Computed values

| Compound | Symmetry | System | Functional | Result |
|---|---|---|---|---|
| TlYMo2O8 | P-3m1 | - | r2SCAN meta-GGA | volume per atom 19 Å³ per atom |
| LiBa3Ru2O9 | Cmcm | 99Ru Mössbauer spectrum | r2SCAN meta-GGA | isomer shift (IS) at the Ru site relative to Ru metal 0.18 mm/s; quadrupolar coupling constant at the Ru nucleus -0.49 mm/s; electric field gradient (EFG) Vzz at ruthenium nuclei -6.33 ×10²¹ V/m²; Ru quadrupolar asymmetry parameter ηQ 0.33 |